[MACE-MPA-0 (machine-learned potential)] lutetium orthoniobate (No. 12), (0 0 1)-oriented surface, 6.7 Å film: surface energy = 1.03 J/m²
[r²SCAN+rVV10] BeCdSn2As4 (I-4), (100) surface, 5.8 Å film: calculated band gap = 0.67 eV
[mBEEF] Au1 Nb2 Ru2 (No. 127), Pt at the Au position, 1 in 6 (remark: doubtful: it includes the strain energy of another functional's geometry): substitutional energy = -0.46 eV
[SevenNet-0 (machine-learned potential)] Al7 As4 Ga1 Sb4 (No. 160), neutral Al antisite on the As site (site 4 of 4), 48-atom cell, from the pure elements: energy of formation = 2.10 eV
[TM] Hf1 Ta2 Te8 Zr1 (No. 164), neutral Ta-site vacancy, 36-atom cell, from the pure elements (remark: doubtful: it includes the strain energy of another functional's geometry): energy of formation = 1.84 eV
[r²SCAN-L] CoPd (Pmma): calculated band gap = 0.00 eV; vs experiment: Pd0.5Co0.5 (alloy): band gap 0 eV (metallic, no gap)
[PBEsol] Ir3 Ti1 (No. 194) (remark: without LO-TO splitting): highest optical phonon frequency at Γ = 236 1/cm
[rVV10] Mo2 Se5 Ta2 Te3 (No. 156): electronic DOS in a window of about ±0.4 eV centered on the Fermi energy = 0.436 states/eV per atom, largest on-site spin moment = 0.000 μB